First-principles data

crystal, symmetry, case, method, result
tetragonal NbMoAl6, "P4/mmm, no. 123", -, PBEsol+SOC, electronic DOS in a window of about ±0.2 eV centered on the Fermi energy 0.505 states/eV per atom
LaAg3Si2, Cmmm, on the lattice of LaAg3Al2, HSE, electronic DOS in a window of about ±0.2 eV centered on the Fermi energy 0.341 states/eV per atom
tetragonal ordered Ti0.25Hf0.75, "P4/mmm, no. 123", -, HSE, electronic DOS in a window of about ±0.2 eV centered on the Fermi energy 1.222 states/eV per atom; mean Fermi velocity ⟨vF⟩ 3.162 10⁵ m/s
orthorhombic CdPtSn2O6, "Cmmm, no. 65", -, optB88-vdW, electronic DOS in a window of about ±0.2 eV centered on the Fermi energy 0.079 states/eV per atom
tetragonal MoCuAl4, "I4/mmm, no. 139", at the lattice parameters of TiCuAl4, OFR2, electronic DOS in a window of about ±0.2 eV centered on the Fermi energy 0.157 states/eV per atom
tetragonal SrAuSn3, "I4mm, no. 107", -, HISS+SOC, electronic DOS in a window of about ±0.2 eV centered on the Fermi energy 0.223 states/eV per atom
tetragonal ZrTiCuIn, "P4mm, no. 99", -, mBEEF, electronic DOS in a window of about ±0.2 eV centered on the Fermi energy 0.768 states/eV per atom
rhombohedral Mg2RuGa3, "R-3m, no. 166", -, GGA-PBEsol, electronic DOS in a window of about ±0.2 eV centered on the Fermi energy 0.381 states/eV per atom; G_Hill 61.53 GPa; Hill Young's modulus EH 153.9 GPa; single-crystal elastic constant C11 159.6 GPa; single-crystal elastic constant C12 57.68 GPa; single-crystal elastic constant C13 67.26 GPa